Simulation summary

formula  symmetry  functional  remark  result
InCuNi2  Pmmm, #47  HSE06  doubtful: it includes the strain energy of another functional's geometry  ΔE (vs. I4/mmm phase) 66.42 meV/atom
TaPt2  Immm  PBEsol  -  ΔE (vs. I4/mmm phase) -18.77 meV/atom; Poisson's ratio (Hill) 0.312; longitudinal wave speed cL in a polycrystal 4.693 km/s; isotropic aggregate VS 2.454 km/s; Debye temperature (elastic) 327.4 K
Cu3Ni  Pmmm, #47  LDA  doubtful: it includes the strain energy of another functional's geometry  ΔE (vs. I4/mmm phase) -0.59 meV/atom
Ir3Ru  Pm-3m, #221  WC  doubtful: it includes the strain energy of another functional's geometry  ΔE (vs. I4/mmm phase) -1.00 meV/atom
Mg2BaAs2  Fddd, #70  r²SCAN  -  ΔE (vs. I4/mmm phase) 30.54 meV/atom
BaO2 (barium peroxide)  Fm-3m, #225  MACE-MPA-0 (machine-learned potential)  -  ΔE (vs. I4/mmm phase) 632.6 meV/atom
Mg2BaSb2  C2/c, #15  TPSSh  doubtful: it includes the strain energy of another functional's geometry  ΔE (vs. I4/mmm phase) 55.27 meV/atom
In (indium)  R-3m, #166  BEEF-vdW  doubtful: it includes the strain energy of another functional's geometry  ΔE (vs. I4/mmm phase) 6.53 meV/atom